We ran EAM (force field) on Ag8Au (space group I4/mmm) (+1.5% (001) biaxial strain) and found that its cell volume per atom is 17.1 Å^3/atom.
We ran r2SCAN+rVV10 on InAl5Ag9 (space group R3) and found that its cell volume per atom is 18.3 Å^3/atom.